Computed values

With r2SCAN+rVV10, we obtain for the reaction HfCp2Me2 → C12H15Hf* + H* (by C-H scission; HfCp2Me2 = bis(cyclopentadienyl)dimethylhafnium) at a full inhibitor layer of acetylacetone (enol) (bound by Hacac → C5H7O2* + ½ H2; 2.5 per nm²) on bare (0001) face of ruthenium (surface cell area 1.57 nm²) (remark: the inhibitors move aside, over an unknown barrier) a reacting C-H distance at the transition state of 1.55 Å, a reacting H-Ru distance at the transition state of 1.64 Å and a reacting C-Ru distance at the transition state of 2.10 Å.